r2SCAN+rVV10 run on clean (010) face of orthorhombic NiSi (Pnma, shortest axis b), surface Si atom (bonded to 4 Ni and Si, and to O of the adsorbate; level with the adsorbate-free surface's top heavy atom) beside intact adsorbed AlMe2(OiPr), adsorbed at a surface density of 0.44 × 10¹⁴ per cm² (remark: the thin slab distorts; the surface is metastable, as it has a lower form; at best metastable, as a reacted form is lower) finished: smallest bonded Si–Ni distance = 2.26 angstrom, maximum bond distance r_max(Si–Ni) = 2.38 angstrom, bond distance R(Si–Si) = 2.50 angstrom, surface–adsorbate Si–O bond length = 1.75 angstrom